Simulation summary

PBEsol run on Nb3TaCN3 (P3m1) finished: B0 = 238 GPa
PBEsol run on KHBr2 (I4/mcm) finished: B0 = 14 GPa
SevenNet-0 (machine-learned potential) run on Al2Co3Zr (P4/mmm) finished: B0 = 170 GPa
BEEF-vdW run on MgTaCu2 (Fm-3m) finished: B0 = 124 GPa
HSE06 run on platinum digermanide (Fm-3m) finished: B0 = 132 GPa
PET-OMAD-S+D3(BJ) (machine-learned potential) run on CaSrNI (R-3m) finished: B0 = 56 GPa
PBEsol run on TiW4C5 (P-6m2) finished: B0 = 363 GPa
rVV10 run on V2HfS4Se2 (P-3m1) finished: B0 = 40 GPa
PET-MAD-S 1.6 (machine-learned potential) run on Zn2Hg3Te5 (R3m) finished: B0 = 42 GPa
PBEsol run on AlGa4P4Sb (R3m) finished: B0 = 75 GPa
MACE-MPA-0 (machine-learned potential) run on Ta2Hf2CN3 (Cmmm) finished: B0 = 307 GPa
PBEsol run on ScCaSeS (R3m) finished: B0 = 76 GPa
PET-MAD-S 1.6 (machine-learned potential) run on ZnRhSr2 (Amm2) finished: B0 = 33 GPa
PBEsol run on RhV (Cmcm) finished: B0 = 256 GPa
MACE-MPA-0 (machine-learned potential) run on RuCuAg2 (P4mm) finished: B0 = 119 GPa
r2SCAN run on TiSi3O8 (Pmmm) finished: B0 = 283 GPa
Hartree-Fock run on AgLiCdSiS4 (I-4) finished: B0 = 44 GPa
PBEsol run on AgBSSe (I212121) finished: B0 = 94 GPa
SevenNet-l3i5 (machine-learned potential) run on ZrTiSi2 (P21/m) finished: B0 = 142 GPa
PBEsol run on NbRuN2 (Pmc21) finished: B0 = 124 GPa
PET-OMAD-S (machine-learned potential) run on ZrHf2CN2 (I4/mmm) finished: B0 = 244 GPa
PBEsol run on TiCu3LiS4 (P-43m) finished: B0 = 60 GPa
PET-OMat-S (machine-learned potential) run on LiCuIn2Se4 (I-42m) finished: B0 = 41 GPa
MACE-MPA-0 (machine-learned potential) run on Zr2As2O (C2/m) finished: B0 = 64 GPa